According to LAK on r²SCAN geometries, an H atom (of a hydroxyl; nearest O at 0.991 and 1.64 Å; its O has Zn at 1.92 Å (which has 4 O), In at 2.06 Å (5 O)) at interstitial H (charge -1; as a hydroxyl; nearest metals Zn at 2.4 Å, Ga at 2.5 Å, In at 2.5 Å, In at 3.0 Å and Ga at 3.2 Å) in amorphous oxide with a metal composition of In:Ga:Zn = 2:2:1 (remark: such values missed their lab check, which had only other elements; a learned potential made the glass; it may ionize in a larger cell; metals trap two of the electrons, and in HSE06 such forms are almost never as stable as charge +1) has a ²H NMR quadrupolar coupling parameter C_Q of 0.207 MHz and an electric-field-gradient (EFG) asymmetry η of 0.09.
According to r²SCAN, interstitial Cl in ferroelectric LiNbO3 in R3c has a closest chlorine–lithium distance, charge state -1 of 2.14 Å.
According to r²SCAN+rVV10//rev-vdW-DF2, Ir(MeCp)(cod) adsorbed on Ir(111) precovered with 0.6 (MeCp) per nm² (1.61 nm² cell, cod: 1,5-cyclooctadiene) (remark: the same calculation in rev-vdW-DF2 missed its lab check on clean surfaces) has a surface binding energy of the adsorbate, E_b (negative if bound) of -1.46 eV.
At the PBE0-D3(BJ) level, the gas-phase reaction Fe(CO)4(PMe3) → Fe(CO)3(PMe3) + CO shows a length of the Fe-C bond to the dissociating ligand before dissociation of 1.771 Å, a total Wiberg-Mayer bond order to the dissociating ligand of 0.82, a relaxed force constant of the dissociating bond of 324 N/m, a Bader fragment charge of the leaving ligand before dissociation of -0.16 e and a ΔE_elec for dissociation into unrelaxed fragments of 266 kJ/mol.
According to GGA-PBEsol, Al-doped rutile TiO2 with 2 Al replacing Ti and 1 O vacancy per 16 formula units (lowest arrangement found, (101) film clamped to the lattice of RuO2, space group P1) (remark: not checked against measurements; the rutile cell can't hold a distortion that may lower it; for one orientation of the dopants) has an energy of the strained cell relative to the stress-free cell of 11.5 meV per formula unit, a ½(σ_11 + σ_22) in the film plane (positive when tensile) of -3.9 GPa, an in-plane film strain due to the basal lattice mismatch (positive if tensile) of -2.48 % and an in-plane epitaxial strain applied through c (positive for tension) of 5.49 %.
At the rev-vdW-DF2 level, SiH3Cl_ads → SiH2Cl_ads + H_ads on silicon-terminated TaSi2(10-12) (remark: this method missed its lab check; it probably has a faster way to split) shows a transition-state energy relative to the adsorbed reactant of 0.04 eV and a transition-state energy relative to the gas-phase reactant of -0.92 eV.
At the r²SCAN-D4//PBE0-D3(BJ) level, the gas-phase reaction Al(Me-amd)Cl2 → Al(CH3NC(CH3)NCH2)Cl2 + H (Me-amd: N,N'-dimethylacetamidinate) (remark: not checked against measurements) shows a reaction enthalpy at 298 K of 347.0 kJ/mol.
At the r²SCAN level, the Cu-decorated Σ9 (221)[1-10] symmetric tilt grain boundary in fcc Rh (substituting for Rh, 1.15 solute atoms per nm²) shows a minimum Cu-Rh internuclear distance of 2.61 Å, a Bader charge of the Cu solute of 0.24 e and an expansion normal to the boundary relative to the clean boundary of -0.01 Å.
According to r²SCAN+rVV10, a vacuum-separated HfO2 (110) slab containing 6 cation planes and constructed from the tetragonal structure (space group P42/nmc) (indexed on a 3.6 × 3.6 × 5.2 Å cell, with 2 H2O taken up on each face per 26 Å² cell) (remark: not checked against measurements; it may have no barrier to the lower form; only metastable) has a mean cation q_Bader (cation layer 1 from the surface, two-face average) of 2.70 e, a mean cation q_Bader (cation layer 2 from the surface, two-face average) of 2.66 e and a mean cation q_Bader (cation layer 3 from the surface, two-face average) of 2.67 e.
According to binary-encounter-Bethe (BEB) theory on Hartree-Fock orbitals with an ωB97M-V threshold, gaseous WF5 (name: tungsten pentafluoride) (remark: not checked against measurements; Hartree-Fock's electronic state may differ from DFT's) has a total electron-impact ionization cross section at 10 eV of 0.00993 Å², a total electron-impact ionization cross section at 12 eV of 0.0907 Å², a total electron-impact ionization cross section at 15 eV of 0.206 Å², a total electron-impact ionization cross section at 20 eV of 0.600 Å², a total electron-impact ionization cross section at 30 eV of 2.95 Å² and a total electron-impact ionization cross section at 50 eV of 5.77 Å².
According to r²SCAN+rVV10, WF6 on the bare (0001) facet of hexagonal La2O3 (coverage 0.83 per nm², intact) (remark: a bond of the surface opens) has a minimum F-La distance between adsorbate F and surface La of 2.50 Å, a minimum W-O distance between adsorbate W and surface O of 1.77 Å and a largest W-F bond length change, adsorbed minus free molecule of 0.286 Å.
According to optB88-vdW//rev-vdW-DF2, adsorbed atomic Cl on Al-terminated Al3Ti(110) (remark: the same calculation in rev-vdW-DF2 missed its lab check) has a surface binding energy of the adsorbate, E_b (negative if bound) of -3.70 eV and a formation energy ΔE_f with respect to gaseous HCl and H2 of -1.50 eV.
At the ωB97M-V/C-PCM//B3LYP-D4 level, the aqueous cleavage of the Sb-O bond of Sb(OH)2-OSb(OH)2 (a cluster model of the native oxide of a III-V compound of Sb) by HCl (3 further explicit waters, etchant at 1 mol/L, its parts already together, associative path) (remark: this method missed its lab check) shows a G(reactant complex) − G(separated reactants) at 25 °C of 23.4 kJ/mol, a Gibbs free energy at 25 °C of adduct intermediate Int1 referenced to the infinitely separated reactants of 1.2 kJ/mol, a free energy of the hydrogen-transfer transition state TS2 with respect to the isolated reactants at 25 °C of 9.1 kJ/mol, a relative free energy at 25 °C of the adduct formed as the second intermediate, with the sum of the isolated reactants set to zero of -12.7 kJ/mol and a relative Gibbs energy of the post-reaction complex (25 °C, separated reactants as zero) of -13.0 kJ/mol.
According to LAK + Boltzmann transport with a constant relaxation time, YBi2Cu2O4Se2 in I4/mmm, tetragonal (r2SCAN structure) (remark: the same calculation in r2SCAN missed its lab check on Hall coefficients for a constant mean free path; so anisotropic that a polycrystal's value can lie far from the mean; numerically unsure, as it hardly conducts in one direction) has a normal Hall coefficient at 295 K (low field along a, negative for n-type conduction) of -5.63 ×10⁻¹⁰ m³/C, an ordinary Hall coefficient R_0 in the low-field limit (T = 295 K, H ∥ c, negative for electrons) of 9.58 ×10⁻¹⁰ m³/C and a direction-averaged ordinary low-field Hall coefficient R_H at 295 K (negative for electrons) of -0.562 ×10⁻¹⁰ m³/C.
According to r²SCAN, a Ga atom (bonded to 4 O; 2.76 Å from the defect) at an O vacancy holding one H (charge -1; as H on metal; the missing O was bonded to 1 In, 2 Ga and 1 Zn; nearest metals Zn at 1.8 Å, Ga at 2.2 Å, Ga at 2.4 Å, In at 2.5 Å and Ga at 2.9 Å) in a-InGaZnO4 (remark: not checked against measurements; a learned potential made the glass; it may ionize in a larger cell; metals trap two of the electrons, and in HSE06 such forms are almost never as stable as charge +1; includes a lasting rearrangement of the glass; without the cell's charged background, about 0.2 eV higher per unit of positive charge; with the core hole its sign may differ) has an initial-state gallium 1s core-electron binding energy minus its mean value in the film without defects of -0.05 eV and an initial-state Ga 1s core-level shift (CLS) from the same atom's binding energy in the pristine structure of 0.00 eV.
At the binary-encounter-Bethe (BEB) theory on Hartree-Fock orbitals with an ωB97M-V threshold level, gaseous Ti(OEt) (name: ethoxotitanium) (remark: not checked against measurements; Hartree-Fock's electronic state may differ from DFT's; a ground state's spin is unsure) shows a maximum total electron ionization cross section σ_max of 11.4 Å² and an electron energy at the ionization cross section maximum of 72 eV.